DFT results

ωB97M-V/SMD//B3LYP-D4 predicts that transition state 3 of the Zr(OH)3-OZr(OH)3 + HF2⁻ reaction in water (Zr–O scission pathway, cluster model of ZrO2) (3 further explicit waters, etchant at 1 mol/L, a path on which the metal first binds the new group; at this point: Zr-O forms and Zr-O breaks) has a Zr-O WBO (bond to leaving group) of 0.09, an intrinsic atomic orbital partial charge on the central zirconium atom of 1.78 e, a partial charge on the leaving oxygen from intrinsic atomic orbital analysis of -0.86 e and a Wiberg bond index of the forming Zr–O bond of 0.27.
ωB97M-V/SMD//B3LYP-D4 gives the second intermediate in the aqueous cleavage of the Zr-O bond of Zr(OSiH3)2(OH)-OSiH3 (a cluster model of a silicate of Zr) by HCl (3 further explicit waters, etchant at 1 mol/L, its parts already together, a path on which the metal first binds the new group; at this point: with the bond whole and a new group other than water on the metal) a Zr-O WBO (bond to leaving group) of 0.30, an intrinsic atomic orbital partial charge on the central zirconium atom of 1.64 e, a partial charge on the leaving oxygen from intrinsic atomic orbital analysis of -0.85 e and a Zr–Cl Wiberg index for the newly created bond of 0.58.
ωB97M-V/SMD//B3LYP-D4 predicts that the first intermediate for Zr-O bond breaking with aqueous H2PO4⁻ as the etching species (ZrO2 represented by the Zr(OH)3-OZr(OH)3 cluster) (3 further explicit waters, etchant at 1 mol/L, a path on which the metal first binds the new group; at this point: with the bond whole and a new group other than water on the metal) has a Zr-O WBO (bond to leaving group) of 0.46.